Simulation summary

According to r2SCAN, Ta$_{4}$Ca$_{5}$O$_{15}$ (space group P$\bar{3}$c1) has an electrons per atom (filled shells, Ta 5d) of 2.4, a band centre from the valence band top (filled shells, Ta 5d) of -3.23 eV, an electrons per atom (filled shells, O 2p) of 5.1 and a band centre from the valence band top (filled shells, O 2p) of -1.79 eV.